Task: estimate the finite-field PBEsol result for those unreacted O-H bonds that were held in place (7 per cell) around the step O-MoCl4* + H2O + H2O → O-MoCl3(OH)* + HCl + H2O (earlier: MoCl5 binds at O-H and loses Cl as HCl) on α-cristobalite SiO2(101) surface with 4.9 single silanol groups per nm² (cell area 1.6 nm²) (remark: not checked against measurements; each bond is taken as a local mode).
Answer: total IR intensity of their stretching modes before the reaction step (electric field normal to the surface) 323 km/mol